formula & symmetry & theory & result \\
\hline
La$_{8}$Sb$_{4}$AsSe$_{3}$ & R$\bar{3}$m & r2SCAN+rVV10 & mean Bader basin volume V$_{Bader}$ of La 24.0 Å^3; mean Bader basin volume V$_{Bader}$ of Sb 42.8 Å^3; mean Bader basin volume V$_{Bader}$ of As 36.8 Å^3; mean Bader basin volume V$_{Bader}$ of Se 35.0 Å^3 \\
BaCoSi$_{2}$ & R$\bar{3}$m & r²SCAN & mean Bader basin volume V$_{Bader}$ of Ba 27.4 Å^3; mean Bader basin volume V$_{Bader}$ of Co 16.5 Å^3; mean Bader basin volume V$_{Bader}$ of Si 18.5 Å^3 \\